DFT results

Calculations on the gas-phase reaction Nb(N(CH3)2)5 + Al(CH3)3 → Nb(N(CH3)2)4(CH3) + Al(N(CH3)2)(CH3)2 with ωB97X-D3(BJ) yield a first reactant's reacting Nb–N bond length of 2.03 Å, a Mayer bond order of the first reactant's reacting niobium–nitrogen bond of 0.93, a Hirshfeld charge q_Nb in reactant 1 of 0.85 e, a bond distance d(Al–C) (reactant 2, reacting bond) of 1.96 Å, an Al–C Mayer bond order in the second reactant (reacting bond) of 1.05 and a Hirshfeld charge of the aluminum atom in the second reactant of 0.59 e. Calculations on the product complex of the gas-phase protolysis Nb((CH3)3CN)(N(CH3)2)3 + N2H4 → Nb((CH3)3CN)(N(CH3)2)2(NH2NH) + HN(CH3)2 (singlet state) with ωB97X-D3(BJ) yield a d(Nb–N) for the bond broken by the reaction of 2.47 Å, a MBO(Nb–N) for the bond broken during the reaction of 0.25, a d(H–N) for the bond broken by the reaction of 2.74 Å, a MBO(H–N) for the bond broken during the reaction of 0.00, a r_Nb–N (bond formed during the reaction) of 2.08 Å and a Mayer bond index of the Nb-N bond that the reaction creates of 1.10.